ZnCdMg2O4 (C2/m, no. 12), under biaxial strain of +1% in the (100) plane by CHGNet 0.3.0 (machine-learned potential) => E(ε) − E(0) 0.956 meV atom⁻¹, mean in-plane normal stress in the tension-positive convention 1.561 GPa
TiSnPbSrO6 (I-4, no. 82), under biaxial strain of -1.5% in the (100) plane by PET-OMat-S (machine-learned potential) => E(ε) − E(0) 5.569 meV atom⁻¹, mean in-plane normal stress in the tension-positive convention -4.640 GPa
21R-SiC (R3m), -0.75% uniaxial strain along [0001] by SevenNet-0 (machine-learned potential) => E(ε) − E(0) 0.716 meV atom⁻¹, stress along the uniaxial loading direction (positive for tension) -2.926 GPa
SiO2 (P1, no. 1), under biaxial strain of +0.5% in the (001) plane by non-SCC DFTB (tight binding) => E(ε) − E(0) 0.202 meV atom⁻¹, mean in-plane normal stress in the tension-positive convention 0.431 GPa
Ga2In2PSb3 (Amm2, no. 38), +2.4% biaxial strain in (001), no Poisson relaxation by PBEsol => E(ε) − E(0) 10.86 meV atom⁻¹, mean in-plane normal stress in the tension-positive convention 2.406 GPa
AlBN2 (P-4m2, no. 115), under biaxial strain of -1% in the (100) plane by PET-OMAD-S+D3(BJ) (machine-learned potential) => E(ε) − E(0) 3.200 meV atom⁻¹, mean in-plane normal stress in the tension-positive convention -6.677 GPa
GaIn3SbAs3 (Pm, no. 6), -2.25% biaxial strain in (001), no Poisson relaxation by PBE+D3 => E(ε) − E(0) 11.62 meV atom⁻¹, mean in-plane normal stress in the tension-positive convention -2.940 GPa
kesterite ZnCu2GeSe4, under biaxial strain of -4.5% in the (100) plane by CHGNet 0.3.0 (machine-learned potential) => E(ε) − E(0) 7.963 meV atom⁻¹, mean in-plane normal stress in the tension-positive convention -1.359 GPa
SnSiGe2 (I-42d, no. 122), uniaxial strain ε = +1% along [001] by PET-MAD-S 1.6 (machine-learned potential) => E(ε) − E(0) 0.519 meV atom⁻¹, stress along the uniaxial loading direction (positive for tension) 0.680 GPa
WHfN2 (P-6m2, no. 187), strained +2.25% in shear between [0001] and [11-20] by MACE-MPA-0 (machine-learned potential) => E(ε) − E(0) 1.393 meV atom⁻¹, shearing stress (τ) 1.835 GPa
NiIrGe2 (Pmn21, no. 31), under biaxial strain of +1% in the (001) plane by PBE => E(ε) − E(0) 2.170 meV atom⁻¹, mean in-plane normal stress in the tension-positive convention 2.287 GPa
C (R-3m, no. 166), under biaxial strain of +1% in the (0001) plane by GFN1-xTB (tight binding) => E(ε) − E(0) 7.784 meV atom⁻¹, mean in-plane normal stress in the tension-positive convention 14.15 GPa
L12 Au3Pt (Pm-3m, no. 221), uniaxial strain ε = -1% along [111] by PBEsol => E(ε) − E(0) 0.681 meV atom⁻¹, stress along the uniaxial loading direction (positive for tension) -1.193 GPa
ZrTe5, sheet, +2.4% biaxial strain in its plane by PBEsol => E(ε) − E(0) 10.70 meV atom⁻¹, average in-plane stress (tensile positive) 1.583 N/m
Ge3SiO8 (R-3, no. 148), under biaxial strain of -2% in the (10-10) plane by PBEsol => E(ε) − E(0) 12.95 meV atom⁻¹, mean in-plane normal stress in the tension-positive convention -12.60 GPa
trigonal Te (P3121, no. 152), +1.5% strain along the [11-20] axis, no transverse cell relaxation by MACE-MPA-0+D3(BJ) (machine-learned potential) (remark: doubtful: it relaxed to a cell whose proportions differ from the given one's by over 8%) => E(ε) − E(0) 1.273 meV atom⁻¹, stress along the uniaxial loading direction (positive for tension) 0.865 GPa